crystal & system & theory & remark & result \\
\hline
β-Si$_3$N$_4$(0001) at a coverage of 6.0 F nm⁻² plus 6.0 NH nm⁻² & ligand transfer F* + Hhfac → hfac* + HF, which hands hfac to a top Si atom (originally bonded to 3 N and 1 F), 1.50 nm² cell & transition-state theory on ωB97M-V//r2SCAN+rVV10 & r2SCAN+rVV10 missed its lab check on barriers & log10 k$_{ads}$→TS (s⁻¹) at 150 °C, adsorbed state as reactant -13.3; log10 k$_{ads}$→TS (s⁻¹) at 250 °C, adsorbed state as reactant -8.3; log10 k$_{ads}$→TS (s⁻¹) at 350 °C, adsorbed state as reactant -5.0 \\
α-Al$_2$O$_3$(0001) hydroxylated to 15.3 bridging OH/nm² & reaction O-H* + AlMe2Cl → O-AlMe2* + HCl (first ligand exchange), 1.37 nm² cell & transition-state theory on r2SCAN+rVV10 & this method missed its lab check on barriers; a lower path may exist; the products lie above the transition state; the saddle may be that of another motion & log10 surface reaction rate constant (s⁻¹, from the adsorbed state, 100 °C) -3.0; log10 surface reaction rate constant (s⁻¹, from the adsorbed state, 200 °C) 0.5; log10 surface reaction rate constant (s⁻¹, from the adsorbed state, 300 °C) 2.9; log10 surface reaction rate constant (s⁻¹, from the adsorbed state, 400 °C) 4.5 \\